DFT results

Crystal, Case, Functional, Remark, Result
the gas-phase reaction SnMe2Cl2 → SnMe2Cl + Cl, -, a collision-limit estimate on CCSD(T)//PBE0-D3(BJ), not checked against measurements, "log10(k∞,max/s⁻¹) at 200 °C -26.0; log10(k∞,max/s⁻¹) at 300 °C -18.4; log10(k∞,max/s⁻¹) at 400 °C -13.2"
"NH2/NH3-terminated AlN(0001), with NH2 on 3/4 and NH3 on 1/4 of the topmost Al atoms", "reaction Mo(cht)(CO)3 → Mo(cht)(CO)2* + CO (Mo(cht)(CO)3 = tricarbonyl(cycloheptatriene)molybdenum), 1.00 nm² of surface per supercell", r²SCAN+rVV10, this method missed its lab check on barriers; the polar slab has an unscreened field, activation barrier from the adsorbed state 1.76 eV; apparent activation energy relative to the separated reactants 1.03 eV
single Ru adatom on the W_0.75Sb_0.25 top layer of W(110), -, transition-state theory on RPBE with r²SCAN+rVV10's prefactor, "not checked against measurements; the adatom is metastable, as it's lower once it enters or rearranges the surface; the adatom is partly embedded, or the surface buckles under it; the added element's arrangement is assumed", k_hop per path along the easiest direction (T = 25 °C) 1.2e-08 s⁻¹; k_hop per path along the easiest direction (T = 100 °C) 0.00014 s⁻¹; k_hop per path along the easiest direction (T = 250 °C) 6.2 s⁻¹; k_hop per path along the easiest direction (T = 400 °C) 2300 s⁻¹
wurtzite-type Al0.75Sc0.25N with gallium substituted on 16.7% of the cation sites, "zero pressure, one Al28Sc12Ga8N48 SQS, single-domain state", HSE, the same calculation in r2SCAN+rVV10 missed its lab check, "piezoelectric charge constant d33 12.4 pm/V; piezoelectric charge constant d31 -4.7 pm/V; piezoelectric charge constant d15 -2.7 pm/V; d33,f piezo coefficient of a clamped thin film (c-axis direction) 7.81 pm/V"